Simulation summary

r2SCAN+rVV10 gives a freestanding anatase (I41/amd) TiO2 (110) slab with 18 cation layers (uncovered surfaces) (remark: not checked against measurements) an avg. cation Bader charge, cation layer no. 1 from surface, avg. of both faces of 2.21 e, an avg. cation Bader charge, cation layer no. 2 from surface, avg. of both faces of 2.28 e, an avg. cation Bader charge, cation layer no. 3 from surface, avg. of both faces of 2.35 e, an avg. cation Bader charge, cation layer no. 4 from surface, avg. of both faces of 2.35 e, an avg. cation Bader charge, cation layer no. 5 from surface, avg. of both faces of 2.36 e and an avg. cation Bader charge, cation layer no. 6 from surface, avg. of both faces of 2.35 e. r2SCAN+rVV10 predicts that a vacuum-separated Hf0.5Zr0.5O2 (111) slab containing 5 cation planes and constructed from the non-centrosymmetric orthorhombic structure (space group Pca2_1) (polarization along c, alternating Hf/Zr cation planes, biaxially strained by -1.5%, bare surfaces) (remark: not checked against measurements) has a mean Bader charge of the cations in cation layer 1 from the face the polarization points toward of 2.64 e, a mean Bader charge of the cations in cation layer 2 from the face the polarization points toward of 2.67 e, a mean Bader charge of the cations in cation layer 3 from the face the polarization points toward of 2.67 e, a mean Bader charge of the cations in cation layer 4 from the face the polarization points toward of 2.67 e and a mean Bader charge of the cations in cation layer 5 from the face the polarization points toward of 2.64 e.